Simulation summary

When La₁₆TcO₁₆Se₃S₈ (Cm) is calculated with DFT-HSE06, the calculated bandgap is 1.95 eV.

When a neutral Te vacancy in Ag2CuTaTe4 (P-42m) (Te-rich) is calculated with r2SCAN+rVV10, the formation enthalpy is 2.80 eV.

When a neutral S vacancy in AgZn2GaS4 (I-42m) is calculated with DFT-r2SCAN, the M_tot(with vacancy) − M_tot(pristine) is 0.00 μ_B.

We ran r2SCAN+rVV10 on the neutral point defect Vac_Se in In₅As₃Se₃ (Cm) and found that its M_tot(with vacancy) − M_tot(pristine) is 0.00 μ_B.

We ran r2SCANh on LiZnP (F-43m) and found that its calculated bandgap is 2.03 eV. Experiment gives it a band gap of 2.04 eV (half-Heusler).

When K₄Hf₅O₁₂ (P3̄m1) is calculated with a search for hops corrected in HSE06 (with a learned potential, which alone relaxed some or all structures), the copper interstitial migration energy along the most favorable pathway (HSE06) is 1.313 eV.

We ran DFT-r2SCAN on the (101̄0) surface of Hf₅Al₃C (P6₃/mcm) (remark: on (10−10), O next to Al and Hf, H to Hf) and found that its r2SCAN dissociative adsorption energy of H₂O (adjacent fragments) is -2.91 eV.

When TiW₇ (Im3̄m) is calculated with DFT-r2SCAN, the G-modulus is 132 GPa and the E-modulus is 345 GPa.